DFT results

Calculations on the (Sc(Si)–C(Si)) defect complex in 4H-silicon carbide (4H polytype, charge 0, spin 1/2, on the hexagonal site of Si and the quasi-cubic site of Si, about Cs symmetry, nucleus: C with 3 Si at 1.86 to 1.87 Å, with the most spin) with hybrid DFT (HSE06) yield an isotropic HFCC for ¹³C of 89.1 MHz, a b(¹³C) (where A∥ = a + 2b) of 60.6 MHz, a net spin within the atom's Voronoi cell of 0.693 electrons, a PAW-sphere s spin population of the atom of 0.024 electrons and a l = 1 component of the spin population in the atom's PAW sphere of 0.343 electrons.
With hybrid DFT (HSE06), we obtain for the (O(C)–Mg(C)) defect complex in cubic carbon (space group No. 227) (charge +1, spin 3/2, about Cs symmetry, nucleus: C with 3 C at 1.49 to 1.50 Å and 1 Mg at 2.35 Å, with the most spin) (remark: the ground state is unsure) an isotropic HFCC for ¹³C of 46.0 MHz, a b(¹³C) (where A∥ = a + 2b) of 25.3 MHz, a net spin within the atom's Voronoi cell of 0.646 electrons, a PAW-sphere s spin population of the atom of 0.033 electrons and a l = 1 component of the spin population in the atom's PAW sphere of 0.413 electrons.